Task: estimate the r2SCAN+rVV10//rev-vdW-DF2 result for Al–N(CH₃)₂ bond cleavage, Al(N(CH₃)₂)* → Al* + N(CH₃)₂*, on Al/Ni-terminated NiAl (110) (remark: this method puts whole depositions too far uphill).
Answer: surface reaction energy ΔE, each adsorbate in its own cell 1.23 eV

Q: What does r2SCAN ΔSCF give for an In atom (with a share of the trapped electrons; neighbours O at 2.23, 2.36 and 2.37 Å; nearest metal Ga at 3.01 Å; 3.85 Å from the defect) at interstitial H (charge -1; as a hydroxyl; nearest metals Ga at 2.4 Å, Ga at 2.5 Å, Ga at 2.5 Å, Ga at 2.7 Å and In at 3.3 Å) in In-Ga-Zn oxide (amorphous, 1:3:2 metal atomic ratio) (remark: not checked against measurements; a learned potential made the glass; it may ionize in a larger cell; metals trap two of the electrons, and in HSE06 such forms are almost never as stable as charge +1; without the cell's charged background, about 0.2 eV higher per unit of positive charge)?
A: The In 3d XPS binding energy shift vs. the mean over In atoms in the defect-free film is -0.81 eV.

Q: What does ωB97M-V//ωB97X-D3(BJ) give for gaseous AlMeCl⁻ (anion of: chloro(methyl)aluminium)?
A: The ground-state multiplicity is 1.

Q: What does r2SCAN give for planar-constrained hexagonal h-AlN with 16.7% of the cations replaced by Mg and 8.33% by Ta (in-plane cell vectors of the wurtzite phase's (0001) plane scaled by +1% biaxial strain, one special quasi-random Al₃₆Mg₈Ta₄N₄₈ cell) (remark: not checked against measurements)?
A: The a-axis lattice parameter is 3.216 Å and the c is 4.393 Å.